CdHClF2 in P21/m was studied in r2SCAN+rVV10, where its electron DOS mass mde equals 0.35 m₀, its effective density of states in the conduction band at room temperature equals 5.2e+18 cm⁻³, its energy separation between the two lowest conduction bands equals 1.71 eV, its effective mass of a hole (m*h) equals 1.7 m₀, its effective hole mass for density of states calculations equals 12 m₀ and its effective DOS Nv (T = 300 K) equals 1.1e+21 cm⁻³.
Within r2SCAN+U+rVV10, CsKFe2Br8 in P-1 is found to have an electron DOS mass mde of 16 m₀, an effective density of states in the conduction band at room temperature of 1.6e+21 cm⁻³, a separation between the lowest conduction band and the next one of the same spin of 0.00 eV, an effective mass of a hole (m*h) of 4.0 m₀, an effective hole mass for density of states calculations of 4.2 m₀ and an effective DOS Nv (T = 300 K) of 2.2e+20 cm⁻³.